Simulation summary

Y on B's site in cubic BAs (F-43m) (neutral, Y relaxed off the site, like an interstitial beside a vacancy, 1e20 defects/cm³) was studied in HSE06 (partly with r²SCAN force constants) + T-matrix and Boltzmann transport (remark: the same calculation in r2SCAN missed its lab check; from a small supercell, whose images affect the defect strongly), where its suppression of the phonon thermal conductivity at room temperature equals 94 % and its Δ(1/κ) at room temperature equals 9.6 m K/kW. Within LDA, AlN (wurtzite), Mg content 8.33% and Ge content 8.33% of cation sites (fully relaxed Al$_{40}$Mg$_4$Ge$_4$N$_{48}$ supercell, one special quasi-random structure) (remark: the same calculation in r2SCAN+rVV10 missed its lab check) is found to have a k$_t$^2 of 7.8 %. Within RPBE//rev-vdW-DF2, the dissociation of SiH$_2$OC(CH$_3$)(CHC(CH$_3$)(O))* into SiHOC(CH$_3$)(CHC(CH$_3$)(O))* and H* on Ru/Si-terminated RuSi(110) (CsCl structure) (remark: not checked against measurements) is found to have a surface reaction energy ΔE, each adsorbate in its own cell of 0.20 eV. Within PBEsol, Ta_3 on O-terminated TiN(111), O filling every site of the next N layer (lowest-lying isomer found, unreacted with the support) (remark: the same calculation in r2SCAN+rVV10 missed its lab check; rests on an intact structure that is metastable against reacting with the surface; an idealized termination) is found to have a binding energy per atom relative to isolated adatoms (positive = bound) of -0.59 eV, an energy to remove one atom from the cluster as an isolated adatom of 0.53 eV, a formation energy per metal atom (reference: bulk metal) of 2.74 eV and an average binding energy per atom of the supported cluster, free-atom reference (positive = bound) of 6.19 eV. Within ωB97M-V//r²SCAN+rVV10, the reaction Zn(hfac)* + F* + Hhfac(g) → Zn(hfac)2* + HF(g) at a top Zn atom (originally bonded to 5 F) on (110)-oriented ZnF$_2$ surface (1.65 nm² surface cell) (remark: not checked against measurements; a state may be metastable) is found to have a reaction energy for uptake of the ligand of 0.45 eV. the reaction Ta(HI)NI2* → TaNI2* + HI* on N-terminated ε-TaN(10-11) was studied in RPBE//rev-vdW-DF2 (remark: the saddle is mainly another motion than the bond's breaking; further bonds break past the saddle), where its activation energy (E$_a$) relative to the adsorbed reactant state equals 0.62 eV. Slip by 1/6[11-2] on (111) in AlAs (F-43m) (in the glide set, with 2×10²⁰ free electrons per cm³) was studied in PBEsol on r²SCAN geometries (remark: not checked against measurements), where its γ$_{usf}$ with in-plane atomic positions held fixed and relaxation along the plane normal equals 1294 mJ/m² and its generalised stacking fault energy at complete slip, with relaxation restricted to the normal direction equals 23.7 mJ/m². Within PBEsol on HSE06 geometries, a nitrogen vacancy next to a carbon-for-nitrogen substitution (V$_{N}$–C$_{N}$) in 2H-AlN (charge -1, spin 1/2, about Cs symmetry, nucleus: Al with 4 N at 1.87 to 1.89 Å, 5.95 Å from the atom with the most spin) is found to have a ²⁷Al nuclear quadrupole coupling constant (NQCC) of 1.17 MHz and a Voronoi spin population of the atom of 0.010 electrons. vacancy-containing HfO$_2$, antipolar o-phase (Pbca), 3.12% of O lattice sites unoccupied without compensation (Hf$_{32}$O$_{62}$ cell at its equilibrium lattice parameters) was studied in HSE06 on r²SCAN+rVV10 geometries (remark: not checked against measurements), where its highest occupied electronic level measured from that of the polar Pca2_1 structure, with energies lined up at the anions equals -0.03 eV and its conduction band minimum relative to that of the polar Pca21 phase (aligned at the anions) equals 0.06 eV. gaseous InMe(SH) (name: methyl(sulfanyl)indium) was studied in ωB97M-V//ωB97X-D3(BJ) (remark: not checked against measurements), where its vertical ionisation energy (VIE) equals 7.48 eV, its adiabatic ionisation potential (AIP) equals 6.51 eV, its vertical electron affinity EA_v equals 1.42 eV, its adiabatic EA equals 1.91 eV and its vertical detachment energy of the anion equals 2.16 eV. Within r2SCAN, an In atom (bonded to 5 O; 3.70 Å from the defect) at an O vacancy holding one H (charge +1; as H on metal; the missing O was bonded to 3 In; nearest metals In at 2.2 Å, In at 2.2 Å, In at 3.0 Å, Zn at 3.2 Å and In at 3.7 Å) in a-InGaZnO$_4$ at a low density of 4.75 g/cm³ (remark: not checked against measurements; a learned potential made the glass; without the cell's charged background, about 0.2 eV higher per unit of positive charge; with the core hole its sign may differ) is found to have an In 1s binding energy shift in the initial-state approximation, relative to the In mean in the pristine film of 0.02 eV and an initial-state In 1s core-level binding energy shift relative to the same atom in the defect-free structure of 0.10 eV. Al(CH3)Cl2(ads) → AlCl2(ads) + CH3(ads) on Al3Ti(110) with Al termination was studied in harmonic transition-state theory on r²SCAN+rVV10//rev-vdW-DF2 (remark: the same calculation in rev-vdW-DF2 missed its lab check on barriers), where its decadic logarithm of the forward rate coefficient in s⁻¹ at 200 °C equals 8.6, its decadic logarithm of the forward rate coefficient in s⁻¹ at 300 °C equals 9.2, its decadic logarithm of the forward rate coefficient in s⁻¹ at 400 °C equals 9.7, its log10 of the reverse rate coefficient in s⁻¹ per surface site at 300 °C, for unit coverages of the reacting species equals 12.2 and its log10 of the reactive sticking coefficient at 300 °C equals 0.0. a vacuum-separated HfO$_2$ (011) slab containing 8 cation layers and constructed from the monoclinic structure (space group P21/c) (surface oxygen replaced by fluorine (2 F per O), 1 O exchanged per side per 37 Å²) was studied in r²SCAN+rVV10 (remark: not checked against measurements; the k-mesh can miss a band edge), where its mean electron affinity χ of the two faces, referenced to the bulk conduction band minimum equals 3.75 eV. the elementary step Rh(CH$_2$CHCH$_2$)$_2$(CH$_2$CHCH)* + * → Rh(CH$_2$CHCH$_2$)$_2$* + CH$_2$CHCH* on Rh(111) was studied in rev-vdW-DF2 (remark: the saddle has no imaginary mode on a rigid slab), where its r(Rh···C) of the scissile bond in the transition structure equals 2.67 Å, its total net Bader charge of the adsorbed species in the TS geometry equals -0.34 e and its zero-point energy contribution to the forward activation barrier equals -0.03 eV. oxygen vacancy in amorphous indium–gallium–zinc oxide (In:Ga:Zn atomic ratio 1:3:2) (mean over O sites coordinated by 2 In and 1 Ga) was studied in r2SCAN (remark: a learned potential made the glass; not checked against measurements), where its ΔE vs the average O site for the +2 charge state equals -0.11 eV. a shorted thin-film capacitor of wurtzite-structured Al$_{0.67}$Sc$_{0.33}$N(0001) with Si-terminated CoSi$_2$(111) as top and bottom electrodes (8 cation planes thick, ordered alloy with zigzag chains of the rarer cation, fluorite-type CoSi2 strained to fit the film, abrupt single-domain model, polarized from bottom to top, with one N moved from the film's outermost layer into the electrode at the bottom interface, one per 83 Å², neutral cell) was studied in PBEsol with a finer k-mesh on r²SCAN+rVV10 geometries (remark: not checked against measurements; an electrode reconstructed), where its energy to transfer that N atom into the electrode equals 2.65 eV.